Compound & Symmetry & System & Theory & Remark & E − E(P63/mmc) [meV/atom] \\
\hline
lithium peroxide (LiO) & Fm-3m & - & MACE-MPA-0 (machine-learned potential) & - & 360.2 \\
titanium dioxide (TiO2) & P6222 & started as P6222 & GFN1-xTB (tight binding) & - & -11.39 \\
Ni2In & P-3m1 & - & HSE06 & doubtful: it includes the strain energy of another functional's geometry & -25.04 \\
monoclinic indium monoselenide & - & - & HSE06+D3(BJ) & doubtful: it includes the strain energy of another functional's geometry & -4.60 \\
α-N & Pa-3 & - & CHGNet 0.3.0 (machine-learned potential) & doubtful: it includes the strain energy of another functional's geometry & 6.35 \\
wurtzite zinc telluride & P63mc & - & vdW-DF-C09 & doubtful: it includes the strain energy of another functional's geometry & -193.7 \\
tiemannite (mercury selenide) & - & - & r²SCAN & - & -106.2 \\